Calculated properties

Ba<sub>2</sub>CaCu<sub>2</sub>ZnO<sub>6</sub> [#123] was studied in r2SCAN+U, where its magnetization M equals 0.00 Bohr magnetons per atom.
Within DFT (r2SCAN), LaFeGeSi [#11] is found to have a magnetization M of 0.00 Bohr magnetons per atom.
Fe<sub>2</sub>Pd<sub>3</sub> [#139] was studied in DFT (r2SCAN), where its magnetization M equals 1.46 Bohr magnetons per atom.
Within r2SCAN+U, Ba<sub>2</sub>YFeO<sub>6</sub> [#225] is found to have a magnetization M of 0.00 Bohr magnetons per atom.
Within DFT (r2SCAN), CaY<sub>5</sub> [#8] is found to have a magnetization M of 0.00 Bohr magnetons per atom.
Within DFT (r2SCAN), MnRh<sub>4</sub>Ga<sub>5</sub> [#123] is found to have a magnetization M of 0.28 Bohr magnetons per atom.
Within DFT (r2SCAN), MnFeIr<sub>4</sub>Ga<sub>2</sub> [#123] is found to have a magnetization M of 1.13 Bohr magnetons per atom.
Within DFT (r2SCAN), CoIr [C2/m] is found to have a magnetization M of 1.27 Bohr magnetons per atom.
Within DFT (r2SCAN), CoRh<sub>2</sub>Al<sub>4</sub> [#123] is found to have a magnetization M of 0.00 Bohr magnetons per atom.
TiRhZn<sub>4</sub> [#216] was studied in DFT (r2SCAN), where its magnetization M equals 0.17 Bohr magnetons per atom.
Within r2SCAN+U, MnFe<sub>2</sub>F<sub>8</sub> [#121] is found to have a magnetization M of 0.00 Bohr magnetons per atom.
Sr<sub>3</sub>CaCu [#221] was studied in DFT (r2SCAN), where its magnetization M equals 0.05 Bohr magnetons per atom.